formula & space group & method & result \\
\hline
orthorhombic Nb$_{3}$Ru$_{4}$Sn & Pmma, no. 51 & r2SCAN & nearest neighbours (Nb–Ru) 2.69 Å; nearest neighbours (Ru–Sn) 2.75 Å \\
Sr2CaMg5 & I4/mmm & r2SCAN & nearest neighbours (Ca–Mg) 3.28 Å; nearest neighbours (Mg–Mg) 3.28 Å; nearest neighbours (Sr–Mg) 3.56 Å \\
YAl6 & P4/nbm & r2SCAN & nearest neighbours (Al–Al) 2.51 Å; nearest neighbours (Y–Al) 3.15 Å \\
K3Pd2O4 & Cmcm & r2SCAN & nearest neighbours (Pd–O) 1.99 Å; nearest neighbours (K–O) 2.62 Å \\
rhombohedral Rb$_{2}$PbBe$_{2}$F$_{8}$ & R-3m, no. 166 & r2SCAN & nearest neighbours (Be–F) 1.53 Å; nearest neighbours (Pb–F) 2.56 Å; nearest neighbours (Rb–F) 2.68 Å \\
LaScCu2Ga2 & No. 164 & r2SCAN & nearest neighbours (Cu–Ga) 2.49 Å; nearest neighbours (Sc–Cu) 2.82 Å; nearest neighbours (La–Ga) 3.29 Å \\
monoclinic Cs$_{3}$TbEr$_{2}$Se$_{6}$ & C2/m, no. 12 & r2SCAN+rVV10 & nearest neighbours (Er–Se) 2.86 Å; nearest neighbours (Tb–Se) 2.89 Å; nearest neighbours (Cs–Se) 3.54 Å \\
Pd7ZnSb2Te2 & I4/mmm & r2SCAN & nearest neighbours (Pd–Sb) 2.61 Å; nearest neighbours (Pd–Te) 2.70 Å; nearest neighbours (Pd–Pd) 2.75 Å; nearest neighbours (Pd–Zn) 2.75 Å \\